Simulation summary

Crystal; System; Theory; Remark; Result
amorphous Ga-Zn oxide (Ga:Zn = 1:5); "O atom (bonded to 1 Ga and 3 Zn; 3.35 Å from the defect) at an O vacancy holding one H (charge +1; as H on metal; the missing O was bonded to 4 Zn; nearest metals Zn at 1.7 Å, Zn at 2.1 Å, Zn at 2.7 Å, Zn at 2.7 Å and Ga at 3.2 Å)"; r²SCAN; "such values missed their lab check; a learned potential made the glass"; "¹⁷O NMR quadrupolar coupling parameter C_Q -2.25 MHz; electric field gradient asymmetry parameter 0.67"
Si(111), with one Cl on each top Si atom; recoil ejection of Cl from the surface, kick along the outward normal to the Cl atom, which has 1 Cl-Si bond to the surface and is outermost, 1.15 nm² cell at 0 K, one trajectory after a recoil of 4.977 eV; r2SCAN molecular dynamics; -; "ΔPE at 10.26 fs 1.01 eV; ΔPE at 23.04 fs 2.24 eV; ΔPE at 39.39 fs 3.27 eV; ΔPE at 57.44 fs 3.96 eV; ΔPE at 85.27 fs 4.29 eV"
gaseous MeNO2⁺; doublet, cation of: nitromethane; ωB97X-D3(BJ); -; "R_C–H 1.093 angstrom; distance between C and N 1.490 angstrom; r_min(N–O bond) 1.165 angstrom; max. N-O bond distance 1.302 angstrom"
α-cristobalite SiO2(101) with a surface F concentration of 4.9 × 10¹⁴ atoms/cm²; "etch step (*O)2SiF2 + H2O(g) → (*O)SiF2(OH) + *OH (H2O breaking the Si-O back bond; once the site has reacted with 1 HF), simulation box with 1.63 nm² in-plane area"; r2SCAN+rVV10; -; "zero-point energy term ΔZPE in the reaction barrier from the adsorbed state -0.07 eV; transition-state ZPVE relative to that of the separated reactants 0.00 eV; ZPE(adsorbed reactant state) − ZPE(separated reactants) 0.06 eV; zero-point term in the energy of reaction, referenced to the separated reactants 0.08 eV"